| crystal | symmetry | system | functional | remark | electron affinity [eV] |
|---|---|---|---|---|---|
| HfZrO4 | P21/m | (010) surface, 3.6 Å film | DFT (PBE) | - | 2.56 |
| BiCdS2Cl | Pnma | (001) facet, 18.8-Å-thick slab | HSE06@PBE | - | 3.77 |
| ordered Zr0.5Ti0.5O2 | Pmn21 | (100) facet, 7.8-Å-thick slab | hybrid DFT (HSE06) | - | 2.93 |
| Au4N3F3 | C2 | (100) facet, 9.0-Å-thick slab | DFT (r2SCAN) | - | 5.82 |
| Sb2SSeTe | R3m | 2D form, number of layers: 1 | r²SCAN+D4 | doubtful | 4.47 |
| BaGa2As2 | P21/c | (010) surface, 20.2 Å film | HSE06@PBE | - | 3.38 |
| Bi2Sb2SeSTe4 | - | 2D form | DFT (PBE) | doubtful | 4.90 |
| Al3Ga2As4Sb | R3m | (11-20) facet, 8.1-Å-thick slab | DFT (r2SCAN) | - | 4.12 |
| SrHBr | P4/nmm | (100) facet, 12.5-Å-thick slab | PW91 | - | 1.62 |
| InAlGaP3 | P3m1 | (11-20) facet, 5.9-Å-thick slab | hybrid DFT (HSE06) | - | 4.70 |
| Al2CaSi2 | - | (11-20)-cut slab, ≈8 Å thick, Ca → Sr substitution at the outermost Ca sites | DFT (PBEsol) | - | 3.24 |
| ordered In0.5Al0.5Sb | P3m1 | (11-20) facet, 8.9-Å-thick slab | DFT (LDA) | - | 4.06 |